First-principles data

Crystal, Case, Functional, Remark, Bond distance R(Cl–Al) [Å], Height relative to the topmost heavy atom of the surface before adsorption [Å]
monoclinic HfO2(-111) fluorinated to 18.3 F atoms/nm², "Cl atom (bonded to Al; one of 2 alike) of intact adsorbed AlCl3, surface coverage 0.76 nm⁻²", r2SCAN+rVV10, "the surface is metastable, as it has a lower form; a bond of the surface opens", 2.07, 3.1
2×1-reconstructed Si(100) slab with both atoms of every dimer singly F-terminated, "Cl atom (bonded to Al) of intact adsorbed AlMe2Cl, surface coverage 0.85 nm⁻²", r2SCAN+rVV10, "at best metastable, as a reacted form is lower", 2.20, -0.1